Simulation summary

We ran PET-OMat-S (machine-learned potential) on CrHfN4VZr (Pmm2) and found that its atomic volume is 11 Å³ per atom.